crystal & symmetry & system & theory & remark & result \\
\hline
amorphous In-Ga mixed oxide with a molar In-to-Ga ratio of 1:2 & - & O atom (bonded to 1 In and 3 Ga; 3.91 Å from the defect) at interstitial H (charge -1; as H on metal; nearest metals In at 1.8 Å, Ga at 1.9 Å, Ga at 2.6 Å, In at 2.7 Å and Ga at 3.2 Å) & HSE06 on r2SCAN geometries & such values missed their lab check; a learned potential made the glass; usually not the lowest form at this charge & nuclear quadrupole coupling constant C_Q of ¹⁷O 1.42 MHz \\
reaction Ir(EtCp)(chd)(g) + 7/2 N2H4(g) → Ir(s) + C6H6(g) + 7 HCN(g) + 9 H2(g) & - & chd: 1,3-cyclohexadiene & rev-vdW-DF2 & this method missed its lab check, putting depositions too far uphill & reaction energy from total electronic energies 8.01 eV; Gibbs reaction energy at 200 °C, all gases at 1 bar each -2.83 eV; Gibbs reaction energy at 300 °C, all gases at 1 bar each -4.58 eV; Gibbs reaction energy at 400 °C, all gases at 1 bar each -6.36 eV \\
gas-phase protolysis Ru(CH3)Cp(CO)2 + CH3CH2OH → Ru(CH3CH2O)Cp(CO)2 + CH4 & - & - & transition-state theory with Eckart tunneling on ωB97M-V//ωB97X-D3(BJ) & this method missed its lab check on rates; another path may be far faster & log10 of the reaction efficiency k/k_coll at 100 °C in the high-pressure limit -34.3; log10 of the reaction efficiency k/k_coll at 200 °C in the high-pressure limit -28.3; log10 of the reaction efficiency k/k_coll at 300 °C in the high-pressure limit -24.3; log10 of the reaction efficiency k/k_coll at 400 °C in the high-pressure limit -21.5 \\
Si(110), with one H on each top Si atom & - & etch step (*Si)(*SiH)2SiH + Br2(g) → (*Si)(*SiH)2SiBr + HBr(g) (Br2 replacing H), 1.25 nm² cell & HSE06-D3(BJ)//r2SCAN+rVV10 & not checked against measurements & adsorption energy E_ads before reaction (negative = exothermic) -0.33 eV; reaction energy ΔE_r (free reactants → free products) -2.00 eV \\
a free-standing (010) film of 6 cation layers cut from polar orthorhombic (Pca21) Hf0.5Zr0.5O2 & - & polar axis c, Hf and Zr in alternate planes, with 4 H2O taken up on each face per 27 Å² cell & HSE06 on r2SCAN+rVV10 geometries & not checked against measurements; the bare film is only metastable; some molecules are loosely bound and turn easily; sensitive to the arrangement of H & ionisation potential shift relative to the clean slab (measured from the bulk valence band maximum, averaged over the two faces) 0.19 eV \\
a-In-W-O (In:W = 14:1) containing an H_i defect & - & defect charge -1, H bridging two In at 1.72 and 1.86 Å, H to nearest O 2.45 Å & r2SCAN & a learned potential made the glass; this method's wavenumbers just missed their lab check & highest hydrogen mode frequency, harmonic 2062 1/cm; H Bader charge -0.40 e \\
polar orthorhombic hafnium oxide & Pca21 & Ta substituting for Hf (Ta_Hf), charge 0, spin 1/2, about C1 symmetry, nucleus: Hf with 7 O at 2.04 to 2.25 Å, 3.52 Å from the atom with the most spin & PBEsol on HSE06 geometries & the electron may be partly the host's own & net spin within the atom's Voronoi cell 0.005 electrons \\
theta-tantalum nitride & - & vacancy-mediated Sn diffusion on the Ta sublattice, path: the lowest for long-range travel & RPBE & a rival form or path lies close; not checked against measurements & migration volume (positive if pressure raises the barrier) 3.0 Å^3; strain derivative of the migration barrier for biaxial strain in the (001) plane (tensile positive) -132 meV/%; minimum strain derivative of the migration barrier over orientations, uniaxial stress along [100] (tensile strain positive) -113 meV/%; max. dE_m/dε over orientations (uniaxial stress ∥ [100], tensile ε > 0) 61 meV/% \\
amorphous In-Ga oxide (In:Ga = 3:1) & - & In atom (bonded to 7 O; 3.17 Å from the defect) at interstitial H (charge -1; as H on metal; nearest metals In at 1.9 Å, In at 2.0 Å, Ga at 2.7 Å, In at 3.2 Å and In at 3.2 Å) & r2SCAN & such values missed their lab check, which had only other elements; a learned potential made the glass; usually not the lowest form at this charge; includes a lasting rearrangement of the glass & QCC C_Q for In-115 159 MHz; asymmetry parameter of the nuclear quadrupole interaction 0.69 \\
amorphous In-Zn mixed oxide with a molar In-to-Zn ratio of 1:1 & - & Zn atom (bonded to 5 O; 3.90 Å from the defect) at interstitial H (charge -1; as H on metal; nearest metals In at 1.8 Å, In at 1.9 Å, Zn at 2.9 Å, Zn at 3.0 Å and Zn at 3.2 Å) & HSE06 on r2SCAN geometries & such values missed their lab check; a learned potential made the glass; usually not the lowest form at this charge & ⁶⁷Zn quadrupolar coupling constant C_Q -21.5 MHz \\
Ta in place of Al at the Σ11 (113)[1-10] symmetric tilt boundary of an L1_2 Al3Sc bicrystal & - & areal solute density 1/1.11 nm⁻² & r2SCAN & not checked against measurements & minimum segregation energy over all sites, relative to a substitutional site in bulk Al3Sc (negative if bound) -0.35 eV \\
gas-phase abstraction Nb((CH3)3CN)(N(CH3)2)3 + CH3 → Nb((CH3)3CN)(CH3NCH2)(N(CH3)2)2 + CH4 & - & - & transition-state theory with Eckart tunneling on ωB97M-V//ωB97X-D3(BJ) & not checked against measurements & log10 of the reaction efficiency k/k_coll at 100 °C in the high-pressure limit -7.9; log10 of the reaction efficiency k/k_coll at 200 °C in the high-pressure limit -7.1; log10 of the reaction efficiency k/k_coll at 300 °C in the high-pressure limit -6.6; log10 of the reaction efficiency k/k_coll at 400 °C in the high-pressure limit -6.2 \\
the reaction CH3CH2OH* → CH3CH2O* + H* on Ru(0001) precovered with 9.8 O per nm² & - & 1.02 nm² cell & optB88-vdW//rev-vdW-DF2 & not checked against measurements & Δ_rE for separately adsorbed species 0.46 eV \\
4H-silicon carbide & P63mc & complex of Ti substituting for Si and the C vacancy (Ti_Si–V_C), 4H polytype, charge -2, on the C site with 4 Si at 1.88 to 1.90 Å and the Si site with 4 C at 1.88 to 1.89 Å, atom: Ti with 3 C at 2.12 to 2.19 Å and 3 Si at 2.59 to 2.64 Å, part of the defect & r2SCAN ΔSCF & such values missed their lab check, which had only other elements & ΔE_B(Ti 2p) relative to Ti_Si (q = 0) -1.74 eV; initial-state component of the Ti 2p XPS chemical shift, referenced to titanium substituting for silicon in the 0 charge state -1.29 eV; final-state screening term in ΔE_B(Ti 2p) relative to Ti_Si(q = 0) -0.45 eV \\
β-Si3N4(0001) surface with 6.0 Cl atoms and 6.0 NH groups per nm² & - & etch step (*N)2(*NH)SiCl + HF(g) + HF(g) → (*N)2SiClF + *NH2 + HF(g) (HF breaking the Si-N back bond (to *NH), with a second HF as the proton's relay), simulation cell of 1.50 nm² & RPBE//r2SCAN+rVV10 & r2SCAN+rVV10 missed its lab check on barriers; a higher saddle may lie on the way; the path runs on past a lower adduct & forward barrier from the adsorbed state 2.25 eV; transition-state energy relative to the separated reactants 2.13 eV; reverse barrier height (from an intermediate state) 1.07 eV; effective barrier (largest energy rise from an earlier to a later state along the pathway, including desorption) 2.25 eV \\
anatase TiO2 (I41/amd) with H on 0.781% of the O sites (4.6×10²⁰ cm⁻³) & - & periodic array of neutral dopants, at the undoped r2SCAN lattice, no spin-orbit coupling & LAK on r2SCAN geometries & the same calculation in HSE06 missed its lab check & calculated E_g(doped) − E_g(undoped), taken between host-like band edges 0.044 eV \\
a-Ga2O3 & - & reaction Ga-O + HCl → Ga-Cl + H-O of one molecule with one Ga-O bond, one bond chosen for a low-lying TS, d(Ga–O) = 1.84 Å, ∠Ga–O–Ga = 94° and 118° from this bond, 4 O on the attacked Ga, 3 Ga on the leaving O & r2SCAN+rVV10 & this method missed its lab check on reaction energies; a learned potential made the glass; other bonds change too; the search is unsure in glasses with a metal; the molecule splits at another bond first; the attacked bond doesn't fully break & Gibbs free energy of reaction at 25 °C with each gas at 1 bar 0.07 eV; Gibbs free energy of reaction at 400 °C with each gas at 1 bar 0.65 eV; Gibbs free energy of reaction at 900 °C with each gas at 1 bar 1.41 eV \\
SiHCl3* → SiCl3* + H* on Co/Si-terminated CoSi(100) with 1.3 iPr-amd per nm² & - & 1.56 nm² cell, iPr-amd: N,N'-diisopropylacetamidinate & harmonic transition-state theory on optB88-vdW//rev-vdW-DF2 & the same calculation in rev-vdW-DF2 missed its lab check on clean surfaces' barriers; may be too fast, as any rise to the separated fragments isn't counted & log10 of the forward rate coefficient in s⁻¹ at 200 °C 7.9; log10 of the forward rate coefficient in s⁻¹ at 300 °C 8.8; log10 of the forward rate coefficient in s⁻¹ at 400 °C 9.4 \\
non-defective In-O bond near the Al2O3-on-In0.5Ga0.5As(001) interface (cation-terminated) & - & 0.5 Å into the amorphous Al2O3 from interface 1, the upper cation-terminated (001) face of In0.5Ga0.5As against Al2O3, total charge 0, reaction: among the atoms of In-O + H2, a step that breaks As-In, As-In, Ga-O, In-O and H-H and forms In-O, In-O, Ga-H and O-H & r2SCAN + transition-state theory with a kT/h prefactor & one path at one site in one model; a more direct path may be much lower; not checked against measurements & log10 k_f (k_f in s⁻¹, ZPE-corrected) at 125 °C 6.6; log10 k_f (k_f in s⁻¹, ZPE-corrected) at 400 °C 9.4 \\
vapor-phase conversion of IrCl(CO)3 and SiH2I2 into IrI(CO)3 and SiH2ClI by exchange of ligands & - & - & r2SCAN-D4//ωB97X-D3(BJ) & not checked against measurements & 298 K activation enthalpy for the singlet channel measured from the separated-reactant asymptote 43.9 kJ mol⁻¹ \\
adsorbed cyclo[CH2CH2CH2CH2CHCH] on tetragonal MoSi2(110) with Mo/Si termination & - & - & detailed balance with unit sticking on optB88-vdW//rev-vdW-DF2 & the same calculation in rev-vdW-DF2 missed its lab check on binding energies & log10 of the rate constant for desorption in s⁻¹ at 200 °C 4.6; log10 of the rate constant for desorption in s⁻¹ at 300 °C 7.0; log10 of the rate constant for desorption in s⁻¹ at 400 °C 8.6 \\
reaction Ni(CH2CHCH2)2* → Ni(CH2CHCH2)* + CH2CHCH2* on Al/Ni-terminated NiAl(110) precovered with 2.1 CH2CHCH2 per nm² & - & in-plane cell area 0.94 nm² & harmonic transition-state theory on rev-vdW-DF2 & this method missed its lab check on clean surfaces' barriers; may be too fast, as any rise to the separated fragments isn't counted & log10 of the forward rate coefficient in s⁻¹ at 200 °C 9.9; log10 of the forward rate coefficient in s⁻¹ at 300 °C 10.6; log10 of the forward rate coefficient in s⁻¹ at 400 °C 11.1; log10 γ (reaction probability per gas-phase collision with the surface, no blocking by the layer, 300 °C) -0.8 \\
perovskite-structured LaLuO3 & - & P-1 phase, (110) film, biaxial strain of 0% & PBEsol & not checked against measurements & lowest non-acoustic phonon frequency at the gamma point (20-atom cell, LO-TO splitting omitted) 76 1/cm; maximum zone-center optical frequency ω_max for the 20-atom cell excluding LO-TO splitting 640 1/cm \\
SiO2(101) (α-cristobalite, 4.9 single silanols/nm²) & - & band of the O-H stretch of hydrogen-bonded OH bonded to Si (one mode per cell) at the reacting site after the step O-HfCl3* + O → O-HfOCl2* + Cl (earlier: HfCl4 binds at O-H and loses Cl as HCl), in-plane cell area of 1.6 nm² & r2SCAN+rVV10 & the product may have lower forms & ⟨d⟩ of the stretching bonds 0.981 angstrom; k_∥ (Cartesian, interatomic, along the bond) 40.1 eV/Å²; H-bond contact distance between H and O 1.72 angstrom \\
zinc blende gallium arsenide & - & Pd substituting for Ga (Pd_Ga), charge -1, spin 1, about C3v symmetry, nucleus: Ga with 4 As at 2.41 to 2.47 Å, 3.95 Å from the atom with the most spin, mean of 3 alike & r2SCAN on HSE06 geometries & the ground state is unsure; sensitive to the k-mesh; the isotropic part lacks core polarization; in a test radical the isotropic part was over 25% off the all-electron value & ⁶⁹Ga isotropic hyperfine coupling 30.3 MHz; anisotropic part (A∥ − a_iso)/2 of the ⁶⁹Ga hyperfine interaction 2.21 MHz \\
•Si≡Si3 defect near the HfO2/Si(001) interface & - & 0.7 Å into the Si from interface 2, the lower (001) face of Si against HfO2, total charge 0, reaction: Si-H + HF → Si-F + H2 & RPBE & one path at one site in one model; not checked against measurements & activation energy of the forward reaction 1.48 eV; E_a,rev 2.10 eV; reaction energy -0.62 eV \\
amorphous Ga-Zn mixed oxide with a molar Ga-to-Zn ratio of 5:1 & - & Ga atom (bonded to 5 O; to 4 O without the defect; 3.44 Å from the defect) at interstitial H (charge +1; as a hydroxyl; nearest metals Ga at 2.4 Å, Ga at 2.4 Å, Ga at 2.6 Å, Zn at 2.7 Å and Zn at 3.1 Å) & r2SCAN & not checked against measurements; a learned potential made the glass; without the cell's charged background, about 0.2 eV higher per unit of positive charge; with the core hole its sign may differ & Ga 1s binding energy shift in the initial-state approximation, relative to the Ga mean in the pristine film -0.16 eV; Ga 1s binding energy shift in the initial-state approximation, relative to the same atom without the defect -0.23 eV \\
non-crystalline In–Ga–Zn oxide with [In]:[Ga]:[Zn] = 1:3:2 & - & O atom (bonded to 1 In and 2 Ga; to 1 In, 2 Ga and 1 Zn without the defect; 2.46 Å from the defect) at interstitial H (charge -1; as H on metal; nearest metals In at 1.9 Å, Ga at 1.9 Å, Zn at 2.0 Å, Ga at 3.1 Å and Ga at 3.3 Å) & LAK on r2SCAN geometries & such values missed their lab check; a learned potential made the glass; usually not the lowest form at this charge & nuclear quadrupole coupling constant C_Q of ¹⁷O 4.85 MHz \\
prereaction complex for gas-phase formation of PtH(CH3)2I(CO) from Pt(CH3)2(CO) and HI by oxidative addition (OA) & - & total electron spin 0 & ωB97M-V//ωB97X-D3(BJ) & not checked against measurements & enthalpy relative to the separated reactants at 298 K -57.8 kJ mol⁻¹ \\
acetic-acid-assisted hydrolysis of the Si-O bond in SiF3-OSiH3, a cluster model of SiO2, in aqueous solution & - & with 3 extra explicit water molecules and 1 M etchant, via an associative route & r2SCAN-D4/SMD//B3LYP-D4 & this method missed its lab check & Gibbs free energy of the reactant complex relative to the separated reactants at 25 °C 20.2 kJ mol⁻¹; ΔG of the first intermediate (adduct) vs. separated reactants at 25 °C 7.8 kJ mol⁻¹; ΔG‡(TS2) with respect to the separated reactants for Si–O bond formation at 25 °C 22.5 kJ mol⁻¹; G_rel of intermediate 2 (adduct, 25 °C, reference: reactants at infinite separation) 1.4 kJ mol⁻¹; Gibbs free energy of TS3 (2 H transfers) relative to the separated reactants at 25 °C 9.4 kJ mol⁻¹; ΔG(separated reactants → adduct IM3) at 25 °C 16.4 kJ mol⁻¹ \\
reaction Rh(CH2CHCHCH2)(Cp)* → Rh(CH2CHCCH2)(Cp)* + H* on Rh(111) precovered with 1.9 (Cp) per nm² & - & in-plane cell area 1.57 nm² & harmonic transition-state theory on rev-vdW-DF2 & this method missed its lab check on clean surfaces' barriers; an adsorbate's ring lies on the surface, and has nearly left its metal; an adsorbed state may be short-lived; DFT didn't follow the whole path; may be too fast, as any rise to the separated fragments isn't counted & log10 of the forward rate coefficient in s⁻¹ at 200 °C 6.2; log10 of the forward rate coefficient in s⁻¹ at 300 °C 7.2; log10 of the forward rate coefficient in s⁻¹ at 400 °C 8.0 \\
gas-phase reaction Ti(CH3O)2Cl2 + CH3OH → Ti(CH3O)3Cl + HCl & - & - & r2SCAN-D4//ωB97X-D3(BJ) & the same calculation in ωB97M-V missed its lab check on transition metals' reaction enthalpies & reaction enthalpy ΔH_r (298 K) 14.6 kJ mol⁻¹ \\